Computed values

We ran LAK ΔSCF on r²SCAN geometries on an O atom (of a hydroxyl; neighbours Ga at 2.00 Å (which has 5 O), In at 2.19 Å (5 O), In at 2.40 Å (6 O); H at 0.986 Å; 0.99 Å from the defect) at interstitial H (charge +1; as a hydroxyl; nearest metals Ga at 2.5 Å, In at 2.6 Å, Ga at 2.6 Å, In at 2.7 Å and In at 2.9 Å) in amorphous In-Ga oxide (In:Ga = 1:2) (remark: a learned potential made the glass; without the cell's charged background, about 0.2 eV higher per unit of positive charge) and found that its O 1s binding energy relative to the average for oxygen in the defect-free film is 1.81 eV.
When a Ga atom (bonded to 4 O; 3.85 Å from the defect) at interstitial H (charge -1; as H on metal; nearest metals Zn at 1.6 Å, Zn at 1.8 Å, Ga at 3.1 Å, Ga at 3.1 Å and Zn at 3.3 Å) in amorphous gallium-zinc oxide (1:1 Ga:Zn) is calculated with DFT-r2SCAN (remark: such values missed their lab check; a learned potential made the glass; usually not the lowest form at this charge; the sign means little, as η is near 1), the nuclear quadrupole coupling constant C_Q of ⁷¹Ga is -7.3 MHz and the electric-field-gradient (EFG) asymmetry η is 0.92.
We ran r²SCAN+rVV10 on an antipolar o-HfO2 (010) film (Pbca, freestanding, 5 cation layers thick) (clean slab, indexed to a 10.0 × 5.2 × 5.0 Å bulk cell) (remark: not checked against measurements; it may have no barrier to the lower form; only metastable) and found that its surface formation energy (mean of both faces) is 2.23 J/m², its E_rel (reference: bulk monoclinic P21/c) is 724.6 meV per cation, its energy relative to the most stable structure found for this film is 59 meV per cation and its absolute value of the vacuum-level discontinuity across the film is 0.00 eV.
We ran PBEsol on HSE06 geometries on the complex formed by Ga on the Si site and Mg on the Si site in low quartz (SiO2) (charge 0, spin 1/2, about C1 symmetry, nucleus: Si with 4 O at 1.60 to 1.62 Å, 3.58 Å from the atom with the most spin) and found that its site spin magnetisation (Voronoi-cell integration) is 0.000 electrons.
When an antiparallel bilayer of H-WTe2 on SnS2 in AbC AcA stacking (stacking order: bottom → top, anions: uppercase, in-plane lattices: strained to match) is calculated with rev-vdW-DF2 (remark: not checked against measurements; rough, as the gap is nearly or fully closed; sensitive to the choice of valence shells), the interlayer spacing d (between the facing atomic planes) is 3.108 angstrom.
When the reaction GeCl3* + H* → GeCl2* + HCl(g) (elimination from an adsorbed fragment; the group's Cl leaves with the other site's H) at neighbouring atoms of two dimers in one row (Ge-GeCl3 and Ge-H) on Ge(001)-(2×1):H surface, apart from the reacting sites (surface supercell of 2.56 nm²) is calculated with transition-state theory on rev-vdW-DF2//r²SCAN+rVV10 (remark: not checked against measurements; its electronic state is in doubt; the products lie above the transition state), the log10[k(300 °C)/s⁻¹] is -0.1, the log10[k(400 °C)/s⁻¹] is 2.0 and the log10[k(500 °C)/s⁻¹] is 3.6.
We ran PBEsol on r²SCAN geometries on dissolved W in Ag (Fm-3m) (remark: the same calculation in r2SCAN missed its lab check on differences between solutes) and found that its activation energy for vacancy-mediated diffusion at equilibrium, referenced to the most stable site is 2.40 eV.
When the fluorine-on-oxygen substitutional defect in amorphous indium-gallium-zinc oxide (In:Ga:Zn molar ratio of 3:1:2) (at a host O position coordinated by Zn (1.94 Å), Ga (1.95 Å), Zn (2.06 Å) and In (2.24 Å) before substitution) is calculated with DFT-r2SCAN (remark: a learned potential made the glass; not checked against measurements; one site in one model; one of its charges may have a lower form; may include the glass's own relaxation; includes a lasting rearrangement of the glass; in a larger cell the conduction band may take its electrons), the (−1/+1) CTL below the CBM is -2.02 eV.
When the reaction HCOOH* → HCO* + OH* on Mo(110) precovered with 2.3 acac per nm² (1.75 nm² cell, acac: acetylacetonate) is calculated with harmonic transition-state theory on rev-vdW-DF2 (remark: this method missed its lab check on clean surfaces' barriers; the layer has a lower arrangement that the search missed), the decadic logarithm of the forward rate coefficient in s⁻¹ at 200 °C is 7.0, the decadic logarithm of the forward rate coefficient in s⁻¹ at 300 °C is 8.1 and the decadic logarithm of the forward rate coefficient in s⁻¹ at 400 °C is 8.8.
When the reaction HCl(g) → HCl(surface, split or whole) on initially bare Si(111), with adatoms and rest atoms (2×2), after adsorbing 0.7 HCl per nm² (1.53 nm² cell) is calculated with r²SCAN+rVV10 (remark: this method missed its lab check on metals; a rebuilt layer, which a real surface needn't reach), the ΔEr averaged over coverage from 0 to this value is -3.07 eV.
We ran ωB97M-V//r²SCAN+rVV10 on the reaction Zr* + 4 F* + 2 CH3OH(g) → ZrF2(OCH3)2(g) + 2 HF(g) at the added Zr atom (originally bonded to 6 F) on β-ZrF4(100) bearing one additional ZrF4 unit (cell area 1.54 nm²) (remark: r2SCAN+rVV10 missed its lab check on which materials etch) and found that its total reaction energy per atom removed is 2.83 eV.
We ran r²SCAN on r²SCAN+rVV10 geometries on the reaction Si-C + CH3OH → Si-OCH3 + H-C of one molecule with one Si-C bond in Si28B24N54C8H10 model of amorphous SiBCN with 8 at.% hydrogen (one reaction site chosen for its low-lying saddle point, scissile bond 1.82 Å, target Si with a first shell of 3 N and 1 C, leaving C with 1 B and 2 Si at 106° and 133° to the scissile bond) (remark: barely checked against measurements; the glass is a bond-switching model; other bonds change too; this glass's gap and easiest reactions may be those of defects; probably about 0.2 eV too low, to judge by coupled cluster on molecules; the attacked bond doesn't fully break) and found that its Ea (from the molecule's lowest state next to the bond) is 0.68 eV.
We ran HSE06 (partly with r²SCAN force constants) + T-matrix and Boltzmann transport on C on the Be site in wurtzite BeO (charge state -2, off-site C (interstitial–vacancy-like), free-carrier scattering neglected, defect concentration 1×10²⁰ cm⁻³, directionally averaged) (remark: the same calculation in r2SCAN missed its lab check on dopants that give free carriers; the defect's scattering is probably a little low) and found that its reduction in lattice thermal conductivity at 300 K is 67 % and its thermal resistivity increment ΔW (300 K) is 5.2 m K/kW.
We ran DFT-HSE06 on Co on the Zn site in zinc-blende ZnTe (global-minimum configuration found for each charge state) (remark: not checked against measurements) and found that its variation in defect formation energy with Fermi level at the top of the valence band, charge state -1, isotropic volume change of -1.5% is -30 meV, its variation in defect formation energy with Fermi level at the top of the valence band, charge state -1, isotropic volume change of +1.5% is 27 meV, its formation energy relative to the unstrained crystal at -2% biaxial strain in the (001) plane, most stable orientation, defect charge -1, Fermi energy at the valence band edge is -102 meV, its formation energy relative to the unstrained crystal at +2% biaxial strain in the (001) plane, most stable orientation, defect charge -1, Fermi energy at the valence band edge is -74 meV, its strain-induced shift in formation energy for the lowest-energy defect orientation, uniaxial stress along [110], -1% strain, q = -1, EF = E_VBM is -62 meV and its strain-induced shift in formation energy for the lowest-energy defect orientation, uniaxial stress along [110], +1% strain, q = -1, EF = E_VBM is -24 meV.
We ran r²SCAN on HSE06 geometries on N on B's site in h-BN (P63/mmc) (at the measured lattice, charge -1, spin 1/2, about Cs symmetry, nucleus: B with 3 N at 1.43 to 1.44 Å, 2.43 Å from the atom with the most spin, mean of 2 alike) (remark: a lower, rearranged state exists) and found that its nuclear quadrupole coupling constant of ¹¹B is 3.58 MHz and its site spin magnetisation (Voronoi-cell integration) is 0.012 electrons.
When gaseous Ni(PMe3) (name: (trimethylphosphine)nickel) is calculated with binary-encounter-Bethe (BEB) theory on G0W0 levels//ωB97X-D3(BJ) (remark: not checked against measurements; a ground state's spin is unsure), the total cross section for ionization by electron impact at 50 eV is 19.9 Å², the total cross section for ionization by electron impact at 70 eV is 21.0 Å², the total cross section for ionization by electron impact at 100 eV is 20.6 Å², the total cross section for ionization by electron impact at 200 eV is 17.2 Å², the total cross section for ionization by electron impact at 500 eV is 10.8 Å² and the total cross section for ionization by electron impact at 1000 eV is 6.80 Å².
When the reaction Zr(N(CH3)2)2* → Zr(N(CH3)2)* + N(CH3)2* on Al-terminated D023-ZrAl3(110) is calculated with r²SCAN+rVV10//rev-vdW-DF2 (remark: the same calculation in rev-vdW-DF2 missed its lab check; a much lower path may exist; no saddle was found on the path), the activation energy along the proposed path, from the adsorbed reactant is 1.13 eV.
When an extra Co atom in amorphous In2O3 (charge -1, mean over cells' lowest sites) is calculated with DFT-r2SCAN (remark: a learned potential made the glass; charge or spin leaves the guest in some cells), the QTAIM charge of Co is 0.85 e and the net spin moment is 2 Bohr magnetons.
We ran optB88-vdW on rev-vdW-DF2 geometries on an ordered monolayer of the phosphonic acid C12H11O3P (R-PO(OH)2 → RPO3H* + H*, R = biphenyl-4-yl, H* on a surface anion) on rutile SnO2, clean (110) surface (remark: not checked against measurements; sensitive to the slab's thickness; a small difference, which magnifies errors; at one density or more, not every molecule is bonded to the surface; at one density or more, protons moved, so the layer isn't quite the equation's product; at one density or more, a proton has passed between the heads, so the equation gives their average form) and found that its energy change per molecule added on taking the packing density from 3.11 to 4.66 per nm² (negative if energy is released) is -2.2 eV.
When Mo5Si3-on-Mo5Si3(110) thermal ALD (Si-terminated starting surface, MoI4 pulse, then Si2Cl6 pulse, then H2 pulse) (doses: 10 Pa for 2 s then 100 Pa for 10 s then 100 Pa for 10 s, with 5 s purges) is calculated with a mean-field microkinetic model on r²SCAN+rVV10//rev-vdW-DF2 (worse than guessing on published processes) (remark: this model missed its lab check; growth from the precursor alone may be false; no growth of Mo5Si3; that may be false, as this functional puts deposition too far uphill), the net GPC (Mo, 400 °C) is 0.011 atoms/nm² and the net GPC (Si, 400 °C) is 0.00 atoms/nm².
When the reaction Ir(C2H4)2(Cp)* + H* → Ir(C2H4)2* + CpH* on Ir(211) is calculated with r²SCAN+rVV10//rev-vdW-DF2 (remark: the same calculation in rev-vdW-DF2 missed its lab check; an adsorbate's ring lies on the surface, and has nearly left its metal; a lower path, on which other bonds change too, may exist; the path's real top is probably higher; only an estimate, as no saddle converged), the activation energy relative to the separately adsorbed reactants is 2.04 eV.
We ran DD-PBE0 on HSE06 geometries on the complex formed by Sc on the Hf site and Y on the Hf site in ordered Hf0.5Zr0.5O2 (Pc, #7) (polar orthorhombic phase, Hf and Zr in alternate (001) planes, charge -1, spin 1/2, about C1 symmetry, nucleus: Zr with 7 O at 2.04 to 2.24 Å, 2.14 Å from the atom with the most spin) (remark: this charge is never the stable one) and found that its ⁹¹Zr quadrupole coupling constant CQ is 17.6 MHz and its site spin magnetisation (Voronoi-cell integration) is -0.009 electrons.
When O vacancy with added Se near the amorphous Al2O3/amorphous InGaZnO4 interface (d_int = 0.2 Å (in a-InGaZnO4, from interface #1)) is calculated with DFT-HSE06 (remark: one site in one model; a lower structure may be missing; not checked against measurements), the detachment energy of selenium as a free atom when the Fermi level lies at the conduction band edge of amorphous InGaZnO4 is 1.92 eV.
When the Σ3 (112)[1-10] symmetric tilt grain boundary in L1₂ Al3Sc with Ni at the Sc site (solute coverage 0.61 atoms/nm²) is calculated with DFT-r2SCAN, the closest Ni-Al approach is 2.44 angstrom and the grain boundary expansion relative to the clean boundary, measured along the boundary normal is -0.08 angstrom.
When initially bare tetragonal SrTiO3(001), TiO2-ended, after adsorbing 7.4 HCl per nm² (1.21 nm² cell) is calculated with r²SCAN+rVV10 (remark: a rebuilt layer, which a real surface needn't reach), the vacuum potential energy step change from the unmodified surface, relative to the deep-slab potential is 0.92 eV.
We ran transition-state theory on RPBE with r²SCAN+rVV10's prefactor on an isolated Ta adatom on Cu(110) under 3% biaxial compressive strain (remark: not checked against measurements; the adatom is metastable, as it's lower once it enters or rearranges the surface; the adatom is partly embedded, or the surface buckles under it; the prefactor is assumed, and may be tenfold off) and found that its hopping rate per path in the easiest direction at 25 °C is 670000 s⁻¹, its hopping rate per path in the easiest direction at 100 °C is 1.6e+07 s⁻¹, its hopping rate per path in the easiest direction at 250 °C is 6.2e+08 s⁻¹ and its hopping rate per path in the easiest direction at 400 °C is 4.7e+09 s⁻¹.
We ran PW6B95-D3(BJ)//ωB97X-D3(BJ) on the gas-phase addition MoOCl4 + SiH3N(CH3)2 → Mo(N(CH3)2)(SiH3O)Cl4 (remark: not checked against measurements) and found that its enthalpic barrier at 298 K from infinitely separated reactants along the singlet reaction path is 56.6 kJ/mol.
We ran optB88-vdW//rev-vdW-DF2 on bond scission in adsorbed SiF4 yielding SiF3* + F* on the Si/Ti-terminated (131) plane of the C54 polymorph of TiSi2 (Miller indices for a < b < c) (remark: not checked against measurements) and found that its ΔE_rxn (species adsorbed separately) is -1.41 eV.
We ran TASK on C at the N site near the interface of pseudomorphic Al0.25Ga0.75N on a GaN(0001) substrate (4.2 Å inside GaN from interface 1, Al0.25Ga0.75N/GaN on the (0001) Ga face) (remark: one site in one model; the same calculation in HSE06 missed its lab check) and found that its trap energy ET − EV for the 0/-1 transition, with respect to the GaN valence band is 0.43 eV.
When layered hexagonal (held flat) AlN with Ti on 2.08% of the cation sites and C on 2.08% of the anion sites (stress-free, one quasi-random Al47TiCN47 cell) is calculated with DFT-PBEsol (remark: not checked against measurements), the unit-cell edge length a is 3.307 angstrom and the c is 4.152 angstrom.
When an O atom (neighbours Zn at 1.92 Å (which has 3 O), Zn at 1.93 Å (4 O), Zn at 1.97 Å (4 O), Zn at 2.13 Å (5 O); 3.31 Å from the defect) at an O vacancy (charge +2; the missing O was bonded to 1 In and 3 Zn; nearest metals Zn at 2.3 Å, In at 2.4 Å, Zn at 2.8 Å, Zn at 2.9 Å and Zn at 3.0 Å) in amorphous indium-zinc oxide (1:2 In:Zn) is calculated with LAK on r²SCAN geometries (remark: such values missed their lab check; a learned potential made the glass), the ¹⁷O NMR quadrupolar coupling parameter C_Q is 2.54 MHz and the electric-field-gradient (EFG) asymmetry η is 0.56.
We ran r²SCAN+rVV10 on isolated Mg(ads) at step B (triangular microfacet) of Rh(111) (remark: the slab's magnetism may be an artefact) and found that its total-energy difference, adatom at the base of the step minus adatom on the terrace is -0.633 eV.